Calculated properties

Within r2SCAN, Ti$_2$IrAl (F$\bar{4}$3m, cubic) is found to have a shear modulus of 80.7 GPa, a Young's modulus of 211 GPa, a Poisson ratio of 0.30, a density of 8.68 g/cm³, a hydrostatic bulk modulus of 180 GPa and a universal anisotropy index of 0.98.
Within r2SCAN, Zr$_2$NH$_2$ (P$\bar{3}$m1, trigonal) is found to have a permittivity at 633 nm (ε1) of -9.9 and a permittivity at 633 nm (ε2) of 11.
Within r2SCAN, La$_2$Au$_3$Al (Fmmm, orthorhombic) is found to have an electrons per atom (filled shells, Al 3p) of 2.3 and a band centre from the Fermi level (filled shells, Al 3p) of -2.39 eV.
Sr$_2$AgZn$_3$Si$_4$ (P$\bar{4}$m2, tetragonal) was studied in r2SCAN, where its wavelength (dip in reflectance) equals 570 nm and its reflectance (dip in reflectance) equals 43 %.
Within r2SCAN, Y2SiO4S (Pbcm) is found to have an elastic constant (C11) of 157 GPa, an elastic constant (C12) of 52.1 GPa, an elastic constant (C13) of 31.1 GPa, an elastic constant (C22) of 237 GPa, an elastic constant (C23) of 57.8 GPa and an elastic constant (C33) of 225 GPa.
Within r2SCAN, CaGa$_2$P$_2$ (R$\bar{3}$m, rhombohedral) is found to have a formation energy of -0.81 eV/atom.
ZnSnSi$_2$O$_6$ (C2/c, monoclinic) was studied in r2SCAN, where its field gradient Vzz (Si) equals -2.42 ×10²¹ V/m² and its field gradient's asymmetry (Si) equals 0.26.
Within HSE06, Hf$_3$Cu$_4$Sn$_4$ (I$\bar{4}$2m, tetragonal) is found to have a calculated band gap with spin-orbit coupling of 0.00 eV.
Within r²SCAN+U, NiIn$_2$SnO$_6$ (R3, rhombohedral) is found to have an elastic constant (C15) of -1.4 GPa.
Within r2SCAN, Fr2MnH5 (I4mm) is found to have a mean spins with what they induce (Mn) of 4 μB.
TaFeSi (Cmcm, orthorhombic) was studied in r2SCAN, where its field gradient Vzz (Si) equals -2.83 ×10²¹ V/m² and its field gradient's asymmetry (Si) equals 0.57.
Within r²SCAN+U, NiInPuO6 (P-31c) is found to have an electrons per atom (filled shells, Ni 3d) of 8.2, a band centre from the valence band top (filled shells, Ni 3d) of -2.51 eV, an electrons per atom (filled shells, In 5s) of 0.5, a band centre from the valence band top (filled shells, In 5s) of -5.49 eV, an electrons per atom (filled shells, In 5p) of 0.6 and a band centre from the valence band top (filled shells, In 5p) of -3.74 eV.